First-principles data

| formula | symmetry | system | method | E_form [eV] |
|---|---|---|---|---|
| La3TiPd12 | P4/mmm | neutral Pd vacancy (site 1 of 5), 32-atom cell, from the pure elements | PET-MAD-S 1.6 (machine-learned potential) | 1.40 |